Calculated properties

TiW2Al (Fm-3m) / r²SCAN / ΔE_f 0.23 eV/atom
chromium(I) fluoride (CrF) (Pnma) / r2SCAN+U / ΔE_f -1.63 eV/atom
Mo12Fe12C5 (F-43m) / r²SCAN / ΔE_f 0.05 eV/atom
Mn2HTeBr (C2) / r2SCAN+rVV10 / ΔE_f -0.44 eV/atom
BaPt5In2 (Pnnm) / r²SCAN / ΔE_f -0.67 eV/atom
MgCr2ZrTe5 (C2/m) / r2SCAN+rVV10 / ΔE_f -0.69 eV/atom
HgMn4Te4 (I4/mmm) / r2SCAN+rVV10 / ΔE_f -0.48 eV/atom
MnAu2 (Cmcm) / r2SCAN+rVV10 / ΔE_f -0.26 eV/atom
V2NiH6 (Cm), spin polarization neglected / r²SCAN / ΔE_f -0.09 eV/atom
aluminium orthoborate (AlBO3) (C2/m) / r²SCAN / ΔE_f -2.88 eV/atom
TaCoSi2 (Pnnm) / r²SCAN / ΔE_f -0.51 eV/atom
MnRu2Se5 (Pmn2_1) / r2SCAN+rVV10 / ΔE_f -0.59 eV/atom
BaFe2O3(OH)2·9H2O (P-1) / HSE06+D3 / ΔE_f -1.28 eV/atom
Cu3GaO3 (P1) / r²SCAN / ΔE_f -1.04 eV/atom
ScHfSi (Amm2) / r²SCAN / ΔE_f -0.57 eV/atom
manganous oxide (MnO) (P4_2/mnm) / r2SCAN+U / ΔE_f -1.93 eV/atom; vs experimental value: MnO (manganosite, Fm-3m): formation enthalpy = -92 kcal/mol (298 K)
Sn2Nb2O5 (Pma2) / r2SCAN+rVV10 / ΔE_f -2.07 eV/atom
Na21MgZr12O35(NO2) (Pm) / HSE / ΔE_f -2.59 eV/atom
Al2HfSe5 (P2_1/m) / r2SCAN+rVV10 / ΔE_f -1.18 eV/atom
MgBe8P6 (P2/c) / r²SCAN / ΔE_f -0.40 eV/atom
LaNiO2 (C2/m) / r2SCAN+U / ΔE_f -2.40 eV/atom
Cu2Pd3Se4 (P2_1) / r²SCAN / ΔE_f -0.29 eV/atom
CaNiMn4N4 (P2_1/m) / r²SCAN / ΔE_f -0.54 eV/atom
Ag2Be2SnS5 (P2/m) / r2SCAN+rVV10 / ΔE_f -0.55 eV/atom